- (100) AlGa₃Ca surface (space group I4mm), 10.8 Å film: GGA-PBEsol surface energy σ 0.77 J/m2
- (10-10) Cu₅Ni surface (space group P-3m1), 4.3 Å film: HISS magnetic moment 0.17 μ_B/atom
- Co4PdNi (space group P3m1), (11-20) surface, 6.3 Å film: GGA-PBEsol surface energy σ 2.51 J/m2
- InSb5Se4Te5, neutral In-on-Te antisite (site 3 of 5) in a sheet, 30-atom cell: HSE (remark: doubtful) work function Φ 4.01 eV
- Ga₃In₂BAs₆ (space group Pm): MS2 (remark: doubtful: it includes the strain energy of another functional's geometry) heat of formation -0.13 eV per atom
- Nb₂Se₈ICl (space group P1): r²SCAN+D3(BJ) heat of formation -0.62 eV per atom
- AuPdPt₂Ba₆ (space group R3), neutral antisite Pd on the Pt sublattice (Pd_Pt) (site 1 of 2), 30-atom cell: r²SCAN average outward movement of the atoms coordinating the defect site 0.044 Å, displacement d_max of the most displaced host atom 0.051 Å
- CaH2PbO2Br2 (space group Cm), I substituting for Br (site 2 of 2), 1 in 8: GGA-PBEsol ΔE_sub 0.54 eV
- ordered GaAs₀.₁₂₅Sb₀.₈₇₅ (space group Amm2): r²SCANh calculated widest gap in the density of states around EF 0.788 eV, calculated energy separation between the highest filled and lowest empty states 0.788 eV
- (001) scheelite-type scandium vanadate surface (space group I4₁/a), 10.6 Å film: r²SCAN ionization energy 8.12 eV
- Zr2AuC (space group P21/m): HSE near-Fermi-level density of states (DOS, window half-width ≈ 0.4 eV) 0.439 states/eV per atom
- CdBa₂Sb₂ (space group Cmc2₁): MACE-MPA-0 (machine-learned potential) Hill shear modulus 12.62 GPa, VRH Young's modulus 32.71 GPa, Poisson's ratio (Voigt–Reuss–Hill average) 0.296, polycrystalline longitudinal sound velocity 2.854 km/s, polycrystalline transverse sound velocity 1.537 km/s, Debye temperature from elastic wave velocities 150.4 K
- GeTiTe₃, neutral antisite Te on the Ti sublattice (Te_Ti) in a sheet, 30-atom cell: r²SCAN near-Fermi-level density of states (DOS, window half-width ≈ 0.4 eV) 0.299 states/eV per atom, electron spin polarization in an energy window around EF 83.93 %, total magnetic moment per cell 6 μ_B, largest on-site spin moment 1.152 μ_B
- ruthenium monoboride, slab cut parallel to the (10-10) plane, about 12 Å thick, with C for the outermost B: r²SCAN near-Fermi-level density of states (DOS, window half-width ≈ 0.2 eV) 0.323 states/eV per atom
- ZrTa2NbN4 (space group P-6m2), (11-20) surface, 6.0 Å film: SevenNet-l3i5 (machine-learned potential) surface energy σ 1.88 J/m2
- (10-10) InRuLa₃ surface (space group P6₃/mmc), 6.5 Å film: r²SCAN+rVV10 work function Φ 3.14 eV